crystal; space group; case; theory; remark; formation enthalpy [eV]
Sc2Bi3SbTe9; P1; neutral point defect Sb_Bi (site 3 of 3), supercell size: 30 atoms, reference: pure elements; r2SCAN+D3(BJ); -; 0.30
La2Pd4Ge3As; P4mm; neutral point defect Vac_Pd (next to 2 As and 2 Ge), supercell size: 30 atoms, reference: pure elements; r²SCAN; -; 1.09
CuNiIrS4; Imma; neutral Cu interstitial, 28-atom cell, from the pure elements; AM05; doubtful: it includes the strain energy of another functional's geometry; 0.85
ordered W0.5Mo0.5S1.5Te0.5; R3m; neutral point defect Te_Mo, supercell size: 54 atoms, reference: pure elements; r2SCAN+D3(BJ); -; 5.41
Sc5N4; R-3m; neutral point defect Vac_Sc (site 1 of 3), supercell of 36 atoms, under nitrogen-rich conditions; LDA; doubtful: it includes the strain energy of another functional's geometry; 2.84
Ti9InAl2; P4/mmm; neutral point defect Vac_Ti (site 2 of 4), supercell size: 24 atoms, reference: pure elements; r²SCAN; -; 2.31
ordered In0.25Ga0.5Al0.25As; I-4; neutral point defect Ga_Al, supercell size: 32 atoms, reference: pure elements; PBEsol; -; 0.25
Mg4Au3Ga; P4/mmm; neutral Ga vacancy, 32-atom cell, from the pure elements; PBEsol; doubtful; 0.09
ordered BaZr0.5Ti0.5O3; Fm-3m; neutral point defect Zr_Ba, supercell size: 30 atoms, reference: pure elements; SevenNet-l3i5+D3(BJ) (machine-learned potential); -; 2.98
Ba3Au2Zn2As4; P-3m1; neutral point defect Vac_Ba (next to 6 As and 6 Au), supercell size: 33 atoms, reference: pure elements; PET-OMat-S (machine-learned potential); -; 3.21
ordered W0.5Mo1.5N; P-4m2; neutral point defect Vac_Mo (site 3 of 3), supercell size: 24 atoms, reference: pure elements; r2SCAN+SOC; doubtful: it includes the strain energy of another functional's geometry; 0.88
YScIn2N4; I4/mmm; neutral N vacancy (next to 4 In, 1 Sc and 1 Y), 32-atom cell, from the pure elements; PBEsol; -; 1.49
CaIn2Ga2; I4/mmm; neutral In-on-Ga antisite, 25-atom cell, from the pure elements; PBEsol; -; 0.31
Y2AgAl8; P4/mmm; neutral point defect Ag_Al (site 3 of 3), supercell size: 33 atoms, reference: pure elements; mBEEF; doubtful: it includes the strain energy of another functional's geometry; -0.37
Sc2Rh3Ga; P-3m1; neutral point defect Vac_Rh (next to 3 Ga and 5 Sc), supercell size: 36 atoms, reference: pure elements; PET-MAD-S 1.6 (machine-learned potential); -; 1.67
ordered FrCl0.25Br0.75; Pm-3m; neutral point defect Br_i, supercell size: 32 atoms, reference: pure elements; r²SCAN; -; 1.15
Ca2CoNiN2; Pmmm; neutral point defect He_i, supercell size: 24 atoms, reference: pure elements; MACE-MPA-0 (machine-learned potential); -; 0.65
PbCd5S3Te3; Cm; neutral S-on-Te antisite (next to 4 Cd), 36-atom cell, from the pure elements; LDA; doubtful: it includes the strain energy of another functional's geometry; -0.05
La4IrSe2S; P2/m; neutral Ir vacancy, 32-atom cell, from the pure elements; HSE06; doubtful: it includes the strain energy of another functional's geometry; 1.82
In2GaAl3Sb6; P3m1; neutral point defect Ga_i, supercell size: 36 atoms, reference: pure elements; PBEsol; doubtful; 1.39
TiWPt2Al4; Pmm2; neutral Al vacancy (site 2 of 4), 32-atom cell, from the pure elements; PBEsol; -; 2.41
V2AgO6; P-1; neutral point defect Va_O (site 3 of 3), supercell size: 36 atoms, reference: pure elements; r²SCAN; doubtful: it includes the strain energy of another functional's geometry; 1.96
ZnTa2N4; Fd-3m; neutral point defect Vac_Zn, supercell size: 28 atoms, reference: pure elements; mBEEF; doubtful: it includes the strain energy of another functional's geometry; 4.59
YLuNb2O8; P2; neutral Nb vacancy (site 2 of 2), 24-atom cell, from the pure elements; HSE06; doubtful: it includes the strain energy of another functional's geometry; 18.03